Relaxed structures from a DFT study of the reaction Al-O-H* + TiCl4 → Al-O-TiCl3* + HCl (next cycle's ligand exchange; following O-H* + AlMe3 → O-AlMe2* + CH4 and then O-AlMe2* + H2O → O-AlMe(OH)* + CH4 and then O-AlMe(OH)* + H2O → O-Al(OH)2* + CH4; the grafted Al is bonded to one O and one OH of the surface) on α-cristobalite SiO2(101) with 4.9 single silanols per nm²

They can include metastable forms, forms that only their symmetry keeps from distorting, and reference structures, such as a clean host or a free molecule. Many lattices were held, and may come from another functional. Learned potentials proposed many of the starting structures, and made any amorphous part.

A slab (1 Al, 4 Cl, 17 H, 66 O, 32 Si and 1 Ti atoms), relaxed in r2SCAN+rVV10 with the first 40 atoms held:
121
Lattice="12.8567 0 0 -2.0524 12.6918 0 0 0 27.5" pbc="T T F"
H 7.08 2.814 6
H 3.353 5.987 6
H -0.375 9.16 6
H 8.755 12.333 6
H 1.73 0.184 6.474
H 10.859 3.357 6.474
H 7.132 6.53 6.474
H 3.405 9.703 6.474
O 5.86 1.102 7.332
O 2.133 4.275 7.332
O 11.262 7.448 7.332
O 7.535 10.621 7.332
Si 6.589 2.542 7.355
Si 2.862 5.715 7.355
Si -0.866 8.888 7.355
Si 8.264 12.061 7.355
Si 2.254 0.294 7.843
O 9.266 0.518 7.774
Si 11.383 3.467 7.843
O 5.539 3.691 7.774
Si 7.656 6.64 7.843
O 1.812 6.864 7.774
Si 3.929 9.813 7.843
O 10.942 10.037 7.774
O 0 2.816 7.898
O 9.129 5.989 7.898
O 5.402 9.162 7.898
O 1.675 12.335 7.898
Si 5.232 0.017 8.345
O 2.383 1.84 8.29
Si 1.505 3.19 8.345
O 11.512 5.013 8.29
Si 10.634 6.363 8.345
O 7.785 8.186 8.29
Si 6.907 9.536 8.345
O 4.058 11.358 8.29
O 7.806 2.577 8.414
O 4.078 5.75 8.414
O 0.351 8.923 8.414
O 9.48 12.096 8.414
Si 1.644 8.061 8.846
Si 9.109 1.721 8.853
O 10.409 2.676 8.867
Si 5.376 4.893 8.857
O 6.68 5.848 8.866
O 2.952 9.014 8.868
Si 10.785 11.237 8.854
O -0.774 12.199 8.863
O 5.241 0.673 9.823
O 1.531 3.851 9.811
O 10.657 7.009 9.821
O 6.923 10.15 9.844
O 1.386 7.442 10.312
O 8.939 1.149 10.362
O 5.181 4.333 10.361
O 10.633 10.654 10.351
O 0.091 2.178 11.222
O 9.211 5.353 11.247
O 1.764 11.672 11.221
Si 4.553 0.417 11.257
Si 0.865 3.601 11.253
Si 10 6.77 11.271
O 5.484 8.492 11.291
Si 6.307 9.883 11.31
O 3.551 1.611 11.648
O -0.167 4.794 11.591
O 8.987 7.981 11.608
O 5.287 11.103 11.669
Si 1.922 7.635 11.823
Si 9.447 1.382 11.887
Si 5.659 4.516 11.9
Si -1.73 10.881 11.882
O 3.385 6.967 11.958
O 7.141 3.91 12.105
O 10.908 0.769 12.156
O 2.093 9.2 12.165
O -0.266 10.257 12.154
O -1.613 12.454 12.225
O 9.526 2.942 12.271
O 5.763 6.073 12.333
O 5.753 0.426 12.366
Si 12.468 1.136 12.376
O 2.031 3.636 12.367
Si 8.676 4.314 12.376
O 11.167 6.787 12.388
Si 4.882 7.428 12.358
O 7.461 9.91 12.437
Si 1.301 10.599 12.363
Si 5.054 12.322 12.677
O 8.382 0.583 12.838
Si 3.321 2.755 12.792
O 4.631 3.709 12.849
Si -0.385 5.907 12.751
O 0.902 6.89 12.837
Si 8.825 9.09 12.787
O 10.053 10.136 12.828
O -0.136 1.813 13.833
O 8.841 4.993 13.846
O 4.958 8.195 13.782
O 1.704 11.194 13.789
H 0.78 1.788 14.159
O 2.913 2.117 14.211
H 9.742 5.054 14.192
O -0.738 5.19 14.167
O 8.745 8.395 14.242
O 4.64 11.677 14.19
H -0.355 4.322 14.342
H 8.393 7.5 14.299
H 4.712 7.757 14.609
H 5.287 11.083 14.631
H 3.547 1.552 14.729
Al 2.89 11.68 14.912
O 4.592 0.555 15.502
H 2.709 9.48 15.729
O 3.119 10.304 16.035
Cl 6.475 9.874 16.133
H 5.044 0.912 16.269
Cl 3.869 7.702 16.788
Ti 4.628 9.822 17.331
Cl 4.486 12.037 17.781
Cl 5.083 9.242 19.392

A slab (1 Al, 4 Cl, 17 H, 66 O, 32 Si and 1 Ti atoms), relaxed in r2SCAN+rVV10 with the first 40 atoms held:
121
Lattice="12.8567 0 0 -2.0524 12.6918 0 0 0 27.5" pbc="T T F"
H 7.08 2.814 6
H 3.353 5.987 6
H -0.375 9.16 6
H 8.755 12.333 6
H 1.73 0.184 6.474
H 10.859 3.357 6.474
H 7.132 6.53 6.474
H 3.405 9.703 6.474
O 5.86 1.102 7.332
O 2.133 4.275 7.332
O 11.262 7.448 7.332
O 7.535 10.621 7.332
Si 6.589 2.542 7.355
Si 2.862 5.715 7.355
Si -0.866 8.888 7.355
Si 8.264 12.061 7.355
Si 2.254 0.294 7.843
O 9.266 0.518 7.774
Si 11.383 3.467 7.843
O 5.539 3.691 7.774
Si 7.656 6.64 7.843
O 1.812 6.864 7.774
Si 3.929 9.813 7.843
O 10.942 10.037 7.774
O 0 2.816 7.898
O 9.129 5.989 7.898
O 5.402 9.162 7.898
O 1.675 12.335 7.898
Si 5.232 0.017 8.345
O 2.383 1.84 8.29
Si 1.505 3.19 8.345
O 11.512 5.013 8.29
Si 10.634 6.363 8.345
O 7.785 8.186 8.29
Si 6.907 9.536 8.345
O 4.058 11.358 8.29
O 7.806 2.577 8.414
O 4.078 5.75 8.414
O 0.351 8.923 8.414
O 9.48 12.096 8.414
Si 1.645 8.062 8.846
Si 9.109 1.721 8.853
O 10.408 2.676 8.867
Si 5.376 4.893 8.856
O 6.68 5.848 8.865
O 2.953 9.016 8.868
Si 10.786 11.237 8.857
O -0.774 12.2 8.863
O 5.229 0.66 9.828
O 1.531 3.855 9.808
O 10.639 7.008 9.824
O 6.932 10.157 9.839
O 1.395 7.446 10.312
O 8.936 1.145 10.359
O 5.181 4.326 10.357
O 10.648 10.656 10.358
O 0.088 2.175 11.208
Si 0.852 3.603 11.243
Si 4.546 0.426 11.269
O 9.186 5.364 11.26
Si 9.982 6.777 11.277
O 5.493 8.498 11.282
Si 6.302 9.894 11.298
O 1.752 11.684 11.277
O 3.553 1.631 11.647
O -0.195 4.786 11.571
O 8.978 7.994 11.626
O 5.276 11.115 11.633
Si 1.916 7.637 11.829
Si 9.443 1.383 11.883
Si 5.656 4.525 11.895
Si -1.73 10.888 11.894
O 3.385 6.979 11.975
O 7.129 3.903 12.114
O 10.905 0.773 12.155
O 2.082 9.201 12.176
O -0.273 10.265 12.2
O -1.614 12.463 12.231
O 9.518 2.944 12.26
O 5.773 6.086 12.302
O 5.755 0.44 12.37
Si 12.464 1.144 12.37
O 2.012 3.647 12.364
Si 8.663 4.313 12.384
O 11.152 6.782 12.392
Si 4.887 7.438 12.351
O 7.446 9.933 12.434
Si 1.297 10.596 12.41
Si -0.4 5.895 12.738
Si 5.052 12.322 12.658
O 8.382 0.578 12.833
Si 3.311 2.778 12.786
O 4.613 3.74 12.848
O 0.887 6.872 12.813
Si 8.809 9.113 12.795
O 10.041 10.153 12.832
O -0.142 1.836 13.822
O 4.984 8.18 13.792
O 1.712 11.165 13.848
O 8.825 4.971 13.86
H 0.773 1.81 14.15
O 2.908 2.137 14.207
H 9.728 5.074 14.193
O -0.737 5.167 14.153
O 4.641 11.642 14.156
H -0.381 4.283 14.299
H 8.245 7.611 14.35
O 8.714 8.446 14.262
H 4.389 7.864 14.489
H 5.265 11.007 14.569
H 3.568 1.592 14.712
Al 2.909 11.714 14.922
O 4.683 0.638 15.431
Cl 2.433 7.602 15.709
H 2.562 8.865 15.975
H 5.136 1.029 16.181
Cl 6.349 10.058 16.348
O 3.265 10.617 16.268
Ti 4.51 10.554 17.484
Cl 4.704 12.59 18.294
Cl 4.029 9.062 19.003

A slab (1 Al, 4 Cl, 17 H, 66 O, 32 Si and 1 Ti atoms), relaxed in r2SCAN+rVV10 with the first 40 atoms held:
121
Lattice="12.8567 0 0 -2.0524 12.6918 0 0 0 27.5" pbc="T T F"
H 7.08 2.814 6
H 3.353 5.987 6
H -0.375 9.16 6
H 8.755 12.333 6
H 1.73 0.184 6.474
H 10.859 3.357 6.474
H 7.132 6.53 6.474
H 3.405 9.703 6.474
O 5.86 1.102 7.332
O 2.133 4.275 7.332
O 11.262 7.448 7.332
O 7.535 10.621 7.332
Si 6.589 2.542 7.355
Si 2.862 5.715 7.355
Si -0.866 8.888 7.355
Si 8.264 12.061 7.355
Si 2.254 0.294 7.843
O 9.266 0.518 7.774
Si 11.383 3.467 7.843
O 5.539 3.691 7.774
Si 7.656 6.64 7.843
O 1.812 6.864 7.774
Si 3.929 9.813 7.843
O 10.942 10.037 7.774
O 0 2.816 7.898
O 9.129 5.989 7.898
O 5.402 9.162 7.898
O 1.675 12.335 7.898
Si 5.232 0.017 8.345
O 2.383 1.84 8.29
Si 1.505 3.19 8.345
O 11.512 5.013 8.29
Si 10.634 6.363 8.345
O 7.785 8.186 8.29
Si 6.907 9.536 8.345
O 4.058 11.358 8.29
O 7.806 2.577 8.414
O 4.078 5.75 8.414
O 0.351 8.923 8.414
O 9.48 12.096 8.414
Si 1.652 8.063 8.848
Si 9.108 1.721 8.853
O 10.408 2.676 8.866
Si 5.378 4.893 8.857
O 6.679 5.851 8.865
O 2.954 9.022 8.866
Si 10.78 11.236 8.855
O -0.776 12.193 8.865
O 5.238 0.695 9.809
O 1.519 3.822 9.832
O 10.66 7.011 9.819
O 6.904 10.177 9.827
O 1.476 7.441 10.327
O 10.58 10.646 10.346
O 8.932 1.148 10.359
O 5.189 4.338 10.364
Si 4.521 0.453 11.231
O 9.164 5.37 11.221
O 1.696 11.727 11.164
O 0.061 2.186 11.275
Si 0.856 3.599 11.286
Si 9.966 6.778 11.251
O 5.469 8.541 11.313
Si 6.263 9.952 11.282
O 3.532 1.662 11.611
O -0.153 4.821 11.61
O 8.956 8 11.563
O 5.244 11.167 11.619
Si 9.419 1.393 11.887
Si 5.655 4.538 11.906
Si 1.925 7.709 11.859
Si 11.074 10.857 11.878
O 7.131 3.934 12.147
O 2.074 9.286 12.133
O -0.31 10.245 12.105
O 10.869 0.766 12.178
O 9.518 2.959 12.248
O 3.391 7.095 12.164
O -1.671 12.427 12.229
O 5.708 0.463 12.348
O 5.768 6.107 12.295
Si 1.238 10.661 12.315
Si 12.431 1.121 12.405
O 2.008 3.623 12.422
Si 8.675 4.332 12.374
O 11.111 6.783 12.392
Si 4.927 7.473 12.41
O 7.437 10.001 12.388
Si -0.403 5.952 12.747
Si 8.742 9.1 12.737
Si 5.006 12.358 12.672
O 8.335 0.621 12.833
Si 3.328 2.76 12.803
O 4.612 3.748 12.849
O 0.846 6.977 12.811
O 10.028 10.074 12.841
O 1.598 11.297 13.728
O 8.908 5.021 13.83
O -0.171 1.748 13.88
O 5.188 8.176 13.892
H 6.142 8.315 14.067
O 8.33 8.359 14.122
O 4.597 11.685 14.146
H 0.74 1.71 14.21
O 2.99 2.069 14.217
H 9.808 4.971 14.186
O -0.747 5.272 14.183
H 8.663 7.473 14.312
H -0.194 4.55 14.498
H 3.594 1.473 14.714
H 5.266 11.146 14.699
Al 2.879 11.496 14.847
Cl 2.811 6.991 15.505
H 2.326 9.373 15.525
O 3.146 9.887 15.57
O 4.574 0.259 15.683
Cl 6.086 10.107 16.027
Ti 4.495 8.344 16.167
H 5.076 0.627 16.41
Cl 6.062 6.788 16.429
Cl 3.971 8.598 18.277

A slab (1 Al, 4 Cl, 17 H, 66 O, 32 Si and 1 Ti atoms), relaxed in r2SCAN+rVV10 with the first 40 atoms held:
121
Lattice="12.8567 0 0 -2.0524 12.6918 0 0 0 27.5" pbc="T T F"
H 7.08 2.814 6
H 3.353 5.987 6
H -0.375 9.16 6
H 8.755 12.333 6
H 1.73 0.184 6.474
H 10.859 3.357 6.474
H 7.132 6.53 6.474
H 3.405 9.703 6.474
O 5.86 1.102 7.332
O 2.133 4.275 7.332
O 11.262 7.448 7.332
O 7.535 10.621 7.332
Si 6.589 2.542 7.355
Si 2.862 5.715 7.355
Si -0.866 8.888 7.355
Si 8.264 12.061 7.355
Si 2.254 0.294 7.843
O 9.266 0.518 7.774
Si 11.383 3.467 7.843
O 5.539 3.691 7.774
Si 7.656 6.64 7.843
O 1.812 6.864 7.774
Si 3.929 9.813 7.843
O 10.942 10.037 7.774
O 0 2.816 7.898
O 9.129 5.989 7.898
O 5.402 9.162 7.898
O 1.675 12.335 7.898
Si 5.232 0.017 8.345
O 2.383 1.84 8.29
Si 1.505 3.19 8.345
O 11.512 5.013 8.29
Si 10.634 6.363 8.345
O 7.785 8.186 8.29
Si 6.907 9.536 8.345
O 4.058 11.358 8.29
O 7.806 2.577 8.414
O 4.078 5.75 8.414
O 0.351 8.923 8.414
O 9.48 12.096 8.414
Si 1.647 8.061 8.847
Si 9.108 1.722 8.852
O 10.409 2.676 8.867
Si 5.378 4.893 8.856
O 6.68 5.85 8.864
O 2.952 9.017 8.868
Si 10.784 11.237 8.858
O -0.775 12.198 8.864
O 5.227 0.678 9.818
O 1.53 3.845 9.815
O 10.662 7.016 9.818
O 6.906 10.163 9.838
O 1.416 7.437 10.315
O 8.937 1.154 10.361
O 5.196 4.326 10.359
O 10.622 10.658 10.359
O 0.085 2.181 11.235
O 9.171 5.38 11.222
O 1.725 11.713 11.241
Si 4.531 0.45 11.253
Si 0.857 3.607 11.257
Si 9.978 6.786 11.254
O 5.458 8.538 11.319
Si 6.272 9.932 11.3
O 3.539 1.659 11.628
O -0.179 4.807 11.573
O 8.975 8.008 11.576
O 5.267 11.163 11.647
Si 1.915 7.662 11.836
Si 9.435 1.406 11.885
Si 5.662 4.541 11.898
Si -1.757 10.877 11.898
O 3.381 7.022 12.042
O 7.138 3.933 12.147
O 2.07 9.233 12.145
O 10.889 0.787 12.172
O 9.53 2.972 12.246
O -0.29 10.269 12.178
O -1.652 12.449 12.248
O 5.782 6.109 12.278
O 5.732 0.479 12.355
Si 12.451 1.145 12.389
O 2.011 3.655 12.384
Si 8.679 4.341 12.372
O 11.13 6.788 12.39
Si 4.893 7.452 12.393
O 7.437 9.971 12.419
Si 1.277 10.625 12.375
Si -0.405 5.918 12.734
Si 5.03 12.371 12.675
O 8.36 0.631 12.838
Si 3.318 2.786 12.791
O 4.616 3.757 12.846
O 0.868 6.916 12.823
Si 8.767 9.101 12.76
O 10.03 10.108 12.84
O -0.147 1.826 13.844
O 8.917 5.03 13.83
O 1.691 11.2 13.804
O 4.928 8.09 13.887
O -0.758 5.188 14.146
H 0.769 1.793 14.169
O 2.935 2.128 14.208
H 9.824 4.984 14.169
O 8.463 8.358 14.169
O 4.613 11.73 14.172
H -0.351 4.331 14.324
H 8.749 7.443 14.271
H 5.784 8.207 14.319
H 3.568 1.567 14.729
H 5.271 11.195 14.693
Al 2.885 11.668 14.925
O 4.587 0.532 15.549
H 2.994 9.472 15.748
Cl 6.294 10.199 16.133
O 3.269 10.348 16.051
H 4.923 0.835 16.394
Ti 4.614 10.052 17.665
Cl 3.569 8.105 17.84
Cl 3.834 12.003 18.388
Cl 5.987 9.71 19.35

A slab (1 Al, 4 Cl, 17 H, 66 O, 32 Si and 1 Ti atoms), relaxed in r2SCAN+rVV10 with the first 40 atoms held:
121
Lattice="12.8567 0 0 -2.0524 12.6918 0 0 0 27.5" pbc="T T F"
H 7.08 2.814 6
H 3.353 5.987 6
H -0.375 9.16 6
H 8.755 12.333 6
H 1.73 0.184 6.474
H 10.859 3.357 6.474
H 7.132 6.53 6.474
H 3.405 9.703 6.474
O 5.86 1.102 7.332
O 2.133 4.275 7.332
O 11.262 7.448 7.332
O 7.535 10.621 7.332
Si 6.589 2.542 7.355
Si 2.862 5.715 7.355
Si -0.866 8.888 7.355
Si 8.264 12.061 7.355
Si 2.254 0.294 7.843
O 9.266 0.518 7.774
Si 11.383 3.467 7.843
O 5.539 3.691 7.774
Si 7.656 6.64 7.843
O 1.812 6.864 7.774
Si 3.929 9.813 7.843
O 10.942 10.037 7.774
O 0 2.816 7.898
O 9.129 5.989 7.898
O 5.402 9.162 7.898
O 1.675 12.335 7.898
Si 5.232 0.017 8.345
O 2.383 1.84 8.29
Si 1.505 3.19 8.345
O 11.512 5.013 8.29
Si 10.634 6.363 8.345
O 7.785 8.186 8.29
Si 6.907 9.536 8.345
O 4.058 11.358 8.29
O 7.806 2.577 8.414
O 4.078 5.75 8.414
O 0.351 8.923 8.414
O 9.48 12.096 8.414
Si 1.644 8.061 8.845
Si 9.108 1.721 8.853
O 10.409 2.676 8.867
Si 5.376 4.893 8.856
O 6.68 5.848 8.866
O 2.953 9.015 8.869
Si 10.786 11.238 8.854
O -0.774 12.2 8.863
O 5.24 0.672 9.823
O 1.535 3.853 9.809
O 10.649 7.003 9.825
O 6.922 10.153 9.843
O 1.39 7.445 10.313
O 8.937 1.144 10.36
O 5.178 4.328 10.358
O 10.637 10.656 10.352
O 0.09 2.178 11.211
Si 0.864 3.601 11.248
O 1.77 11.669 11.226
Si 4.554 0.417 11.258
O 9.202 5.361 11.267
Si 9.998 6.773 11.281
O 5.489 8.49 11.289
Si 6.305 9.884 11.308
O -0.17 4.794 11.579
O 8.995 7.992 11.62
O 3.549 1.608 11.65
O 5.283 11.102 11.667
Si 1.924 7.633 11.824
Si 9.448 1.381 11.882
Si 5.66 4.51 11.896
Si -1.723 10.887 11.882
O 3.39 6.969 11.961
O 7.138 3.896 12.098
O 10.909 0.765 12.151
O 2.094 9.198 12.172
O -0.262 10.26 12.158
O -1.606 12.461 12.222
O 9.529 2.941 12.261
O 5.768 6.068 12.324
O 5.755 0.428 12.367
Si 12.468 1.14 12.368
O 2.028 3.636 12.364
Si 8.67 4.308 12.384
O 11.17 6.784 12.393
Si 4.889 7.423 12.354
O 7.458 9.917 12.434
Si 1.305 10.598 12.368
Si -0.382 5.899 12.748
Si 5.056 12.323 12.675
O 8.386 0.58 12.835
Si 3.318 2.756 12.791
O 4.628 3.709 12.847
O 0.904 6.884 12.833
Si 8.828 9.109 12.791
O 10.059 10.15 12.83
O -0.138 1.825 13.822
O 4.983 8.187 13.781
O 1.709 11.194 13.794
O 8.81 4.959 13.865
H 0.777 1.796 14.15
O 2.907 2.122 14.211
H 9.705 5.083 14.208
O -0.719 5.169 14.16
O 4.643 11.677 14.19
H -0.37 4.281 14.303
O 8.759 8.44 14.258
H 8.19 7.674 14.382
H 4.698 7.767 14.606
H 5.294 11.087 14.629
H 3.545 1.562 14.73
Al 2.894 11.69 14.915
O 4.598 0.569 15.494
H 2.685 9.501 15.761
Cl 6.487 9.86 16.143
O 3.109 10.321 16.053
H 5.062 0.933 16.251
Cl 3.885 7.715 16.782
Ti 4.629 9.842 17.328
Cl 4.543 12.073 17.722
Cl 5.019 9.293 19.409

A slab (1 Al, 4 Cl, 17 H, 66 O, 32 Si and 1 Ti atoms), relaxed in r2SCAN+rVV10 with the first 40 atoms held:
121
Lattice="12.8567 0 0 -2.0524 12.6918 0 0 0 27.5" pbc="T T F"
H 7.08 2.814 6
H 3.353 5.987 6
H -0.375 9.16 6
H 8.755 12.333 6
H 1.73 0.184 6.474
H 10.859 3.357 6.474
H 7.132 6.53 6.474
H 3.405 9.703 6.474
O 5.86 1.102 7.332
O 2.133 4.275 7.332
O 11.262 7.448 7.332
O 7.535 10.621 7.332
Si 6.589 2.542 7.355
Si 2.862 5.715 7.355
Si -0.866 8.888 7.355
Si 8.264 12.061 7.355
Si 2.254 0.294 7.843
O 9.266 0.518 7.774
Si 11.383 3.467 7.843
O 5.539 3.691 7.774
Si 7.656 6.64 7.843
O 1.812 6.864 7.774
Si 3.929 9.813 7.843
O 10.942 10.037 7.774
O 0 2.816 7.898
O 9.129 5.989 7.898
O 5.402 9.162 7.898
O 1.675 12.335 7.898
Si 5.232 0.017 8.345
O 2.383 1.84 8.29
Si 1.505 3.19 8.345
O 11.512 5.013 8.29
Si 10.634 6.363 8.345
O 7.785 8.186 8.29
Si 6.907 9.536 8.345
O 4.058 11.358 8.29
O 7.806 2.577 8.414
O 4.078 5.75 8.414
O 0.351 8.923 8.414
O 9.48 12.096 8.414
Si 1.647 8.062 8.846
Si 9.108 1.72 8.852
O 10.408 2.676 8.867
Si 5.376 4.891 8.853
O 6.679 5.848 8.867
O 2.954 9.017 8.869
Si 10.786 11.238 8.854
O -0.774 12.2 8.864
O 5.24 0.696 9.809
O 1.539 3.847 9.816
O 10.636 7.005 9.827
O 6.915 10.158 9.839
O 5.173 4.304 10.345
O 1.416 7.453 10.321
O 8.941 1.136 10.356
O 10.641 10.651 10.351
Si 4.56 0.432 11.243
O 0.091 2.195 11.235
O 1.79 11.678 11.201
Si 0.88 3.61 11.264
O 9.208 5.386 11.31
Si 10.004 6.797 11.297
O 5.514 8.513 11.34
Si 6.313 9.916 11.313
O 3.543 1.608 11.647
O -0.137 4.817 11.601
O 9.009 8.02 11.649
O 5.28 11.129 11.658
Si 1.955 7.653 11.831
Si 9.466 1.385 11.872
Si 5.68 4.488 11.873
Si -1.702 10.887 11.874
O 3.418 6.986 11.988
O 10.92 0.753 12.14
O 7.155 3.863 12.06
O -0.235 10.266 12.139
O 9.56 2.947 12.23
O 2.13 9.219 12.172
O -1.584 12.463 12.202
O 5.768 0.462 12.338
O 5.799 6.05 12.272
Si 12.477 1.132 12.371
O 2.042 3.629 12.386
Si 8.675 4.296 12.389
O 11.195 6.814 12.39
Si 4.931 7.407 12.369
O 7.483 9.982 12.419
Si 1.328 10.615 12.35
Si 5.064 12.356 12.662
O 8.4 0.602 12.839
Si 3.339 2.751 12.796
O 4.651 3.702 12.842
Si -0.359 5.933 12.758
O 0.928 6.918 12.841
Si 8.831 9.151 12.807
O 10.099 10.149 12.843
O -0.142 1.782 13.842
O 5.067 8.081 13.843
O 1.727 11.235 13.77
O 8.76 4.879 13.895
H 0.768 1.749 14.177
O 2.959 2.111 14.224
H 9.628 5.116 14.244
O -0.699 5.229 14.181
O 4.647 11.735 14.179
O 8.702 8.524 14.286
H -0.311 4.367 14.366
H 7.868 8.114 14.54
H 4.692 7.603 14.597
H 3.584 1.552 14.747
H 5.321 11.629 14.888
Al 2.918 11.657 14.914
O 4.602 0.48 15.62
H 2.498 9.481 15.671
O 3.095 10.194 15.945
H 5.102 0.862 16.342
Cl 3.395 7.457 16.556
Cl 6.464 8.498 17.015
Cl 5.311 11.553 17.05
Ti 4.458 9.385 17.209
Cl 3.874 9.433 19.294

A slab (1 Al, 3 Cl, 16 H, 66 O, 32 Si and 1 Ti atoms), relaxed in r2SCAN+rVV10 with the first 40 atoms held:
119
Lattice="12.8567 0 0 -2.0524 12.6918 0 0 0 27.5" pbc="T T F"
H 7.08 2.814 6
H 3.353 5.987 6
H -0.375 9.16 6
H 8.755 12.333 6
H 1.73 0.184 6.474
H 10.859 3.357 6.474
H 7.132 6.53 6.474
H 3.405 9.703 6.474
O 5.86 1.102 7.332
O 2.133 4.275 7.332
O 11.262 7.448 7.332
O 7.535 10.621 7.332
Si 6.589 2.542 7.355
Si 2.862 5.715 7.355
Si -0.866 8.888 7.355
Si 8.264 12.061 7.355
Si 2.254 0.294 7.843
O 9.266 0.518 7.774
Si 11.383 3.467 7.843
O 5.539 3.691 7.774
Si 7.656 6.64 7.843
O 1.812 6.864 7.774
Si 3.929 9.813 7.843
O 10.942 10.037 7.774
O 0 2.816 7.898
O 9.129 5.989 7.898
O 5.402 9.162 7.898
O 1.675 12.335 7.898
Si 5.232 0.017 8.345
O 2.383 1.84 8.29
Si 1.505 3.19 8.345
O 11.512 5.013 8.29
Si 10.634 6.363 8.345
O 7.785 8.186 8.29
Si 6.907 9.536 8.345
O 4.058 11.358 8.29
O 7.806 2.577 8.414
O 4.078 5.75 8.414
O 0.351 8.923 8.414
O 9.48 12.096 8.414
Si 1.644 8.062 8.846
Si 9.108 1.721 8.853
O 10.409 2.676 8.867
Si 5.376 4.893 8.855
O 6.68 5.849 8.866
O 2.954 9.014 8.869
Si 10.786 11.237 8.856
O -0.774 12.2 8.863
O 5.233 0.672 9.822
O 1.536 3.853 9.809
O 10.653 7.011 9.821
O 6.922 10.152 9.843
O 1.386 7.447 10.313
O 8.937 1.152 10.363
O 5.184 4.322 10.355
O 10.641 10.657 10.356
O 0.089 2.18 11.213
Si 0.861 3.605 11.246
O 9.193 5.367 11.246
O 1.763 11.677 11.244
Si 4.549 0.423 11.26
Si 9.993 6.778 11.271
O 5.477 8.514 11.306
Si 6.305 9.9 11.311
O 3.547 1.62 11.646
O -0.177 4.796 11.573
O 8.987 7.993 11.612
O 5.29 11.126 11.659
Si 1.917 7.641 11.827
Si 9.445 1.392 11.886
Si 5.658 4.518 11.893
Si -1.729 10.888 11.89
O 3.383 6.974 11.959
O 7.137 3.91 12.115
O 10.904 0.777 12.159
O 2.086 9.204 12.173
O -0.268 10.268 12.179
O -1.617 12.463 12.229
O 9.528 2.954 12.263
O 5.767 6.079 12.304
O 5.756 0.446 12.361
Si 12.465 1.145 12.371
O 2.022 3.644 12.366
Si 8.672 4.323 12.376
O 11.158 6.783 12.39
Si 4.881 7.43 12.354
O 7.46 9.931 12.435
Si 1.302 10.603 12.388
Si -0.391 5.902 12.741
Si 5.053 12.338 12.675
O 8.381 0.6 12.842
Si 3.316 2.766 12.787
O 4.623 3.724 12.846
O 0.895 6.884 12.829
Si 8.819 9.104 12.791
O 10.048 10.149 12.833
O -0.137 1.833 13.825
O 8.845 4.999 13.847
O 4.967 8.157 13.802
O 1.711 11.201 13.812
H 0.78 1.804 14.148
O -0.738 5.165 14.149
O 2.912 2.131 14.209
H 9.75 5.059 14.184
O 8.719 8.409 14.244
O 4.637 11.69 14.182
H -0.378 4.28 14.291
H 8.406 7.499 14.287
H 4.683 7.67 14.587
H 3.555 1.567 14.717
H 5.289 11.129 14.66
Al 2.895 11.688 14.931
O 4.627 0.593 15.481
H 5.063 1.002 16.23
O 3.251 10.537 16.208
Cl 6.333 10.074 16.3
Cl 3.88 7.424 16.805
Ti 4.327 9.572 17.13
Cl 4.196 10.117 19.247

A slab (1 Al, 3 Cl, 16 H, 66 O, 32 Si and 1 Ti atoms), relaxed in r2SCAN+rVV10 with the first 40 atoms held:
119
Lattice="12.8567 0 0 -2.0524 12.6918 0 0 0 27.5" pbc="T T F"
H 7.08 2.814 6
H 3.353 5.987 6
H -0.375 9.16 6
H 8.755 12.333 6
H 1.73 0.184 6.474
H 10.859 3.357 6.474
H 7.132 6.53 6.474
H 3.405 9.703 6.474
O 5.86 1.102 7.332
O 2.133 4.275 7.332
O 11.262 7.448 7.332
O 7.535 10.621 7.332
Si 6.589 2.542 7.355
Si 2.862 5.715 7.355
Si -0.866 8.888 7.355
Si 8.264 12.061 7.355
Si 2.254 0.294 7.843
O 9.266 0.518 7.774
Si 11.383 3.467 7.843
O 5.539 3.691 7.774
Si 7.656 6.64 7.843
O 1.812 6.864 7.774
Si 3.929 9.813 7.843
O 10.942 10.037 7.774
O 0 2.816 7.898
O 9.129 5.989 7.898
O 5.402 9.162 7.898
O 1.675 12.335 7.898
Si 5.232 0.017 8.345
O 2.383 1.84 8.29
Si 1.505 3.19 8.345
O 11.512 5.013 8.29
Si 10.634 6.363 8.345
O 7.785 8.186 8.29
Si 6.907 9.536 8.345
O 4.058 11.358 8.29
O 7.806 2.577 8.414
O 4.078 5.75 8.414
O 0.351 8.923 8.414
O 9.48 12.096 8.414
Si 1.645 8.063 8.846
Si 9.106 1.718 8.859
O 10.408 2.672 8.868
Si 5.378 4.896 8.86
O 6.683 5.848 8.865
O 2.955 9.013 8.868
Si 10.781 11.237 8.852
O -0.775 12.196 8.864
O 5.247 0.679 9.819
O 1.525 3.82 9.829
O 10.65 6.999 9.826
O 6.974 10.161 9.83
O 1.391 7.463 10.32
O 10.591 10.648 10.341
O 8.917 1.147 10.369
O 5.186 4.375 10.38
Si 4.549 0.394 11.244
O 0.06 2.154 11.24
O 5.537 8.456 11.22
O 1.746 11.656 11.153
Si 0.859 3.565 11.274
O 9.248 5.299 11.253
Si 10.004 6.736 11.276
Si 6.335 9.861 11.271
O -0.158 4.772 11.616
O 8.966 7.923 11.63
O 5.275 11.052 11.587
O 3.562 1.593 11.653
Si 1.917 7.662 11.833
Si 9.399 1.334 11.91
Si 5.646 4.551 11.927
Si 11.092 10.853 11.87
O 3.392 7.018 11.967
O 7.129 3.956 12.143
O -0.293 10.233 12.089
O 10.87 0.736 12.164
O 2.076 9.224 12.199
O -1.651 12.422 12.234
O 9.461 2.885 12.335
Si 4.892 7.476 12.338
Si 1.257 10.62 12.323
O 5.75 0.373 12.354
Si 12.43 1.104 12.385
O 2.014 3.571 12.403
Si 8.679 4.299 12.403
O 5.734 6.101 12.405
O 11.174 6.774 12.39
O 7.457 9.892 12.427
Si 5.023 12.221 12.648
O 8.345 0.488 12.842
Si 3.336 2.726 12.806
O 4.616 3.718 12.848
Si -0.374 5.903 12.76
O 0.913 6.882 12.831
Si 8.805 9.048 12.796
O 10.043 10.084 12.823
O 4.965 8.363 13.716
O 1.608 11.312 13.714
O -0.181 1.766 13.85
O 8.884 5.008 13.855
H 4.897 10.453 14.091
O 4.576 11.382 14.068
H 0.725 1.711 14.191
O 2.995 2.075 14.239
H 9.791 5.023 14.196
O -0.732 5.21 14.188
H 8.53 7.413 14.292
O 8.664 8.366 14.25
H -0.279 4.391 14.419
H 4.558 7.958 14.501
H 3.657 1.516 14.714
Al 2.85 11.551 14.858
O 4.8 0.46 15.463
Cl 0.046 8.854 15.6
Cl 3.097 6.957 15.88
O 2.934 10.186 15.952
H 5.26 0.801 16.23
Ti 2.034 8.815 16.514
Cl 1.878 8.895 18.698
